Computed values

Q: What does rev-vdW-DF2 give for SiHCl₃(ads) on Cu(111)?
A: The ΔZPE of adsorption is 0.01 eV, the Bader charge on the adsorbate (net) is -0.03 e, the adsorption-induced work function change at a coverage of one adsorbate per 0.9 nm² is -0.64 eV and the maximum harmonic vibrational wavenumber of the adsorbate is 2232 cm⁻¹.